(11-20)-oriented epsilon-tantalum nitride surface (P-62m, No. 189)
functional: r²SCAN+rVV10
surface formation energy: 3.25 J m-2